Cs₂IrOCl₅ (No. 63), (001) facet, d_slab = 12.9 Å / SevenNet-0 (machine-learned potential) / surface formation energy: 0.1 J/m^2
scandium tin oxide (Sc₆Sn₂O) (No. 164) / r²SCAN / E_f: -1.2 eV per atom
magnesium aluminum titanium oxide (MgAl₂TiO₆) (No. 146), H replacing O (H_O) (site 1 of 2), 1 of 24 replaced / RS-DDH / theoretical maximum gap around the Fermi energy: 3.074 eV / theoretical gap between the highest occupied and lowest unoccupied levels: 3.018 eV / M_tot per cell: 1 Bohr magnetons / maximum spin magnetic moment on a single atom: 0.726 Bohr magnetons
Mn-Co compound Mn₃Co (No. 139), neutral Mn monovacancy (V_Mn) (site 1 of 3), 32-atom simulation cell / GGA-PBEsol (remark: doubtful) / average outward breathing displacement of the defect's nearest neighbours: -0.016 angstrom / largest displacement of a host atom: 0.046 angstrom
HfAg3 (P4/nmm), (100) surface, 9.6 Å film / GGA-PBEsol / theoretical bandgap energy: 0.0 eV
cesium rubidium aluminum chloride (Cs₂RbAlCl₆) (No. 225) / N12 / theoretical maximum gap around the Fermi energy: 4.808 eV / theoretical gap between the highest occupied and lowest unoccupied levels: 4.808 eV
Fe-Pt-Ni compound Fe₃PtNi₃ (No. 107), (100) facet, d_slab = 3.8 Å / r²SCAN / density of states within about 0.2 eV of the Fermi energy: 0.780 states/eV per atom / degree of spin polarisation around EF: -58.84 % / maximum spin magnetic moment on a single atom: 3.255 Bohr magnetons
Zr-Co-Sn compound Zr₂Co₂Sn (No. 127), (100) facet, d_slab = 14.2 Å / MGGAC / density of states within about 0.2 eV of the Fermi energy: 0.693 states/eV per atom
W-Mo compound W₂Mo (No. 63), (001) facet, d_slab = 6.7 Å / GGA-PBEsol (remark: doubtful) / density of states within about 0.2 eV of the Fermi energy: 0.878 states/eV per atom
calcium lanthanum selenide (CaLaSe₂) (No. 123), neutral La monovacancy (V_La), 32-atom simulation cell / HSE / density of states within about 0.4 eV of the Fermi energy: 0.234 states/eV per atom
Tl3TaS4 (I-43m), Nb substituting for Ta, 1 in 4 / evGW0@r²SCAN / theoretical maximum gap around the Fermi energy: 3.540 eV / theoretical gap between the highest occupied and lowest unoccupied levels: 3.540 eV [expt.: undoped Tl3TaS4 (I-43m): band gap = 2.6 eV]
manganese silicide (Mn₃Si) (No. 59) / PET-OMat-S (machine-learned potential) / bulk modulus B: 126 GPa
Pt5NiGeSi2 (Amm2), (010) surface, 5.8 Å film / BEEF-vdW / density of states within about 0.2 eV of the Fermi energy: 0.542 states/eV per atom
MgCr₅TeSe₇ (No. 160) / OFR2 / degree of spin polarisation around EF: 99.02 % / maximum spin magnetic moment on a single atom: 3.701 Bohr magnetons
magnesium cadmium mercury telluride (Mg₂Cd₅HgTe₈) (No. 8) / MGGAC / theoretical maximum gap around the Fermi energy: 2.150 eV / theoretical gap between the highest occupied and lowest unoccupied levels: 2.150 eV
barium manganese iron phosphide (BaMnFeP₂) (No. 119), (100) facet, d_slab = 3.8 Å / GGA-PBEsol / surface formation energy: 1.4 J/m^2